RPBE//r2SCAN+rVV10 predicts that the reaction SiCl4(g) → SiCl3* + Cl* (dissociative adsorption) at the two atoms of one dimer (bare Ge and bare Ge) on otherwise Cl-covered Ge(001)-2×1 (2.56 nm² cell) (remark: not checked against measurements) has an adsorption energy before reaction (negative if bound) of 0.28 eV and an energy change on going from the separated reactants to the product of 0.17 eV. HSE06//r2SCAN+rVV10 gives hydroxylated MgO(111) (13.1 bridging OH/nm²) after OH → Br exchange at 9.8 sites per nm² (A = 0.92 nm² per surface cell) (remark: a rebuilt layer, which a real surface needn't reach) a change in vacuum level on surface modification, aligned to the potential in the slab interior of 4.39 eV. PW6B95-D3(BJ)//ωB97X-D3(BJ) predicts that the gas-phase proton-transfer reaction Al(C2H5)(NH2)2 + NH3 → Al(NH2)3 + C2H6 has an enthalpy of reaction at 298 K of -92.3 kJ mol⁻¹. HSE06 predicts that N on O's site near the interface of amorphous HfO2 on amorphous InGaZn4O7 (2.9 Å into the amorphous InGaZn4O7 from interface 2, at a site bonded to 1 Ga + 3 Zn) (remark: one site in one model; a metastable level; the glass itself may hold the carrier; includes a wider rearrangement of the stack; not converged with the cell's size; its depth differs with its charge; this method missed its lab check; includes rebonding) has a vertical charge transition level above the VBM of amorphous InGaZn4O7 (charge 0 → +1) of 0.20 eV, an ionic relaxation energy in charge state +1 after a vertical transition from charge state 0 of 2.14 eV and an offset ΔQ of the potential energy minima in the configuration coordinate diagram, +1/0 of 26.3 amu^½ Å. r2SCAN+rVV10 gives initially bare Ru(10-10), after adsorbing 4.4 S per nm² (0.92 nm² cell) (remark: r2SCAN+rVV10's magnetism here may be an artefact) a mean net atomic charge (Bader) before modification, surface Ru that gains 1 added S neighbors of -0.04 e, a mean net atomic charge (Bader) after modification, surface Ru with 1 added S neighbours of 0.11 e, a mean d(Ru–Ru) of intact back bonds, pre-modification, surface Ru receiving 1 added S of 2.635 Å and a dbb(Ru–Ru), mean over intact back bonds, after modification, surface Ru bonded to 1 added S of 2.645 Å. DD-r2SCAN predicts that the H_i–V_Hf pair in monoclinic hafnia (spin state with total moment 0 μB for defect charge +1 and 1 μB for defect charge 0, metastable form of the defect at charge 0) (remark: a lower electronic state was found; such values missed their lab check) has a Franck–Condon relaxation energy in charge state +1 after a vertical transition from charge state 0 of 2.41 eV and a Franck–Condon relaxation energy in charge state 0 after a vertical transition from charge state +1 of 4.24 eV. HSE06 predicts that Mo_C in cubic diamond (carbon) (charge 0, spin 1, about Td symmetry, nucleus: C with 4 C at 1.52 to 1.55 Å, 3.93 Å from the atom with the most spin, mean of 12 alike) has a smallest-magnitude principal value of the ¹³C hyperfine tensor of 0.84 MHz, a ¹³C hyperfine tensor eigenvalue with the second-largest absolute value of 0.89 MHz, a largest-magnitude principal value of the ¹³C hyperfine tensor of 2.13 MHz and a core spin-polarisation contribution to the ¹³C Fermi contact term of -0.12 MHz. r2SCAN+rVV10 predicts that a single Cr adatom on bare AlN(10-10) (remark: this method missed its lab check on metal adatoms) has an Ead, free-atom reference (negative for exothermic adsorption) of -1.916 eV.